DFT results

crystal & symmetry & method & remark & result \\
\hline
FrCo$_{5}$Se$_{8}$ & C2/m, No. 12 & HSE06 hybrid DFT & - & computed minimum direct energy gap 0.84 eV; computed band gap in the presence of spin-orbit coupling 0.31 eV; computed minimum vertical band gap in the presence of SOC 0.73 eV \\
YMg11Ag & C2/m & r2SCAN meta-GGA & - & bare plasma frequency ω$_{pl}$ 4.31 eV; RMS Fermi velocity 6.55 ×10⁵ m/s; resistivity–mean free path product (ρλ) 18.6 ×10⁻¹⁶ Ω m²; minimum plasma frequency 3.93 eV; ω$_{p}$,max 4.98 eV; electrical resistivity times electron mean free path (ρ·λ) for transport along the best axis 14.7 ×10⁻¹⁶ Ω m² \\
Ba$_{3}$Al$_{2}$ & Cmmm, No. 65 & r2SCAN meta-GGA & - & volume per atom 43.6 A^3/atom \\
Sc$_{4}$AgAu$_{2}$Ga & R$\bar{3}$m, No. 166 & r2SCAN meta-GGA & - & volume per atom 19.4 A^3/atom \\
YGaSn & P3m1, No. 156 & r2SCAN meta-GGA & - & Im ε$_{inter}$ at ħω = 3 eV 24; Im ε$_{inter}$ at ħω = 5 eV 7.8 \\
C$_{15}$H$_{19}$NO$_{3}$ & P2$_{1}$, No. 4 & r2SCAN+rVV10 & - & energy separation between the two highest valence bands 0.00 eV \\
GdZnSn$_{2}$ & P4/nmm, No. 129 & r2SCAN meta-GGA & - & volume per atom 23.6 A^3/atom \\
Ba6SbPo2I3 & C2/m & r2SCAN+rVV10 & - & DOS at E$_{F}$ 0.37 per eV per atom \\
RbThSe2F & P21/m & r2SCAN+rVV10 & - & minimum thorium–fluorine bond distance d$_{min}$ 2.16 Å; minimum rubidium–fluorine bond distance d$_{min}$ 2.77 Å; minimum thorium–selenium bond distance d$_{min}$ 2.87 Å \\
Rb6Au2H3Br & C2/m & HSE06 hybrid DFT & - & computed bandgap 1.68 eV \\
Y$_{4}$CuZn$_{2}$Ga & R$\bar{3}$m, No. 166 & r2SCAN meta-GGA & - & CIELAB lightness L* 75; a* (CIELAB colour) 0.00; b* 0.00; CIELAB chroma 1 \\
MgZr$_{2}$Ir$_{9}$ & P4/mmm, No. 123 & r2SCAN meta-GGA & - & electric field gradient V$_{zz}$ at Mg 0.14 ×10²¹ V/m²; (V$_{xx}$ − V$_{yy}$)/V$_{zz}$ at the Mg site 0.00; magnitude of the Mg quadrupole coupling constant 0.690 MHz; Mg NQR frequency ν$_{NQR}$ (highest line) 0.207 MHz; electric field gradient V$_{zz}$ at Zr -0.52 ×10²¹ V/m²; (V$_{xx}$ − V$_{yy}$)/V$_{zz}$ at the Zr site 0.00 \\
WCo$_{2}$B$_{4}$ & Immm, No. 71 & r2SCAN meta-GGA & - & ρλ product along the least favorable axis 24.1 ×10⁻¹⁶ Ω m² \\
La$_{3}$Ga$_{2}$Si$_{4}$ & C2/m, No. 12 & r2SCAN meta-GGA & - & electric field gradient V$_{zz}$ at Ga -2.84 ×10²¹ V/m²; (V$_{xx}$ − V$_{yy}$)/V$_{zz}$ at the Ga site 0.03; magnitude of the Ga quadrupole coupling constant 11.8 MHz; Ga NQR frequency ν$_{NQR}$ (highest line) 5.88 MHz \\
ordered Ta$_{2}$Ge$_{0.5}$Si$_{0.5}$ & P4/mcc, No. 124 & r2SCAN meta-GGA & - & unscreened Drude plasma energy 3.26 eV; smallest principal Drude plasma energy ħω_p 3.00 eV; first (lowest) plasmon energy 20.86 eV; fraction of incident sunlight absorbed by an opaque specimen 45 %; T$_{vis}$ of a 10 nm film 20 %; energy width ΔE of the hyperbolic window 0.00 eV \\
InSb2Se & Cm & r2SCAN+rVV10 & metallic, and in good metals electrons carry most of the heat & K/μ 1.84; speed of longitudinal sound waves 2.98 km s⁻¹; shear-wave speed c$_{s}$ 1.68 km s⁻¹; average speed of sound 1.86 km s⁻¹; Debye temperature θ$_{D}$ 181 K; minimum phonon thermal conductivity 0.38 W m⁻¹ K⁻¹ \\
C$_{12}$H$_{8}$O$_{14}$Sr$_{2}$ & P$\bar{1}$, No. 2 & HSE06 hybrid DFT & - & computed bandgap 3.89 eV \\
CuAuGa2O4 & P-6m2 & r2SCAN+SOC & - & SOC-corrected r2SCAN band gap 0.59 eV \\
LiCe$_{2}$ScS$_{5}$ & Cmc2$_{1}$, No. 36 & r2SCAN meta-GGA & - & computed bandgap 0.17 eV \\
Sb$_{5}$(PO$_{4}$)$_{6}$ & P1, No. 1 & HSE06 hybrid DFT & - & computed bandgap 1.41 eV \\
LiCaGe$_{2}$ & Pnma, No. 62 & r2SCAN meta-GGA & - & ⟨q$_{Bader}$⟩(Li) 0.85 e; ⟨q$_{Bader}$⟩(Ca) 1.39 e; ⟨q$_{Bader}$⟩(Ge) -1.12 e \\
Y$_{2}$GeS$_{5}$ & P2$_{1}$/c, No. 14 & r2SCAN meta-GGA & - & energy separation between the two highest valence bands 0.00 eV \\
Ca$_{2}$PdAl$_{6}$ & P$\bar{3}$m1, No. 164 & r2SCAN meta-GGA & - & unscreened Drude plasma energy 4.60 eV; first (lowest) plasmon energy 13.83 eV; −ε$_{1}$/ε$_{2}$ at 633 nm 0.42; fraction of incident sunlight absorbed by an opaque specimen 34 %; T$_{vis}$ of a 10 nm film 24 %; energy width ΔE of the hyperbolic window 0.00 eV \\
C22H16AgN2O8S8 & P-1, #2 & r2SCAN+rVV10 & - & real part ε$_{1}$ of the complex permittivity for 633 nm light 3.3; imaginary part of the dielectric function at 633 nm 0.08 \\
Ce$_{2}$GeCl$_{2}$ & P$\bar{3}$m1, No. 164 & r2SCAN+rVV10 & - & magnetic moment per atom 0.40 μB/atom \\
C27H41NO8S & P1 & r2SCAN+rVV10 & - & electric field gradient V$_{zz}$ at N -11.0 ×10²¹ V/m²; (V$_{xx}$ − V$_{yy}$)/V$_{zz}$ at the N site 0.25; magnitude of the N quadrupole coupling constant 5.46 MHz; N NQR frequency ν$_{NQR}$ (highest line) 4.44 MHz; electric field gradient V$_{zz}$ at S -20.1 ×10²¹ V/m²; (V$_{xx}$ − V$_{yy}$)/V$_{zz}$ at the S site 0.48 \\
Zr3Pt3In2Al & Amm2 & r2SCAN meta-GGA & - & ρλ product along the least favorable axis 412 ×10⁻¹⁶ Ω m² \\
Mg$_{4}$In$_{4}$Ga & I4/mmm, No. 139 & r2SCAN meta-GGA & - & electric field gradient V$_{zz}$ at Mg -0.09 ×10²¹ V/m²; (V$_{xx}$ − V$_{yy}$)/V$_{zz}$ at the Mg site 0.89; magnitude of the Mg quadrupole coupling constant 0.419 MHz; Mg NQR frequency ν$_{NQR}$ (highest line) 0.113 MHz; electric field gradient V$_{zz}$ at In 2.62 ×10²¹ V/m²; (V$_{xx}$ − V$_{yy}$)/V$_{zz}$ at the In site 0.51 \\
VCrC & P3m1, No. 156 & r2SCAN meta-GGA & - & minimum chromium–carbon bond distance d$_{min}$ 1.96 Å; minimum vanadium–carbon bond distance d$_{min}$ 2.00 Å \\
Sr3Au4Al4 & Immm & r2SCAN meta-GGA & - & DOS at E$_{F}$ 0.41 per eV per atom \\
Rb$_{3}$MnIn$_{3}$Br$_{8}$ & R$\bar{3}$m, No. 166 & r2SCAN+U+rVV10 & - & average Bader volume per Rb atom 28.7 Å3; average Bader volume per Mn atom 12.8 Å3; average Bader volume per In atom 32.7 Å3; average Bader volume per Br atom 40.7 Å3 \\
NaEuIrH$_{6}$ & F$\bar{4}$3m, No. 216 & r2SCAN+SOC & - & μ$_{orb}$ of Eu (spins ∥ a) -0.085 μB \\